Computed values

- 2H delafossite CuInO₂: PBE+U (remark: doubtful: it includes the strain energy of another functional's geometry) energy relative to the P4mm phase -426.2 meV/atom
- Pb₂SnTiO₆ (space group P4mm), relaxed from the Cm phase: MACE-MPA-0 (machine-learned potential) energy relative to the P4mm phase 0.00 meV/atom
- rhombohedral BaTiO₃: GGA-PBE (remark: doubtful: it includes the strain energy of another functional's geometry) energy relative to the P4mm phase -2.36 meV/atom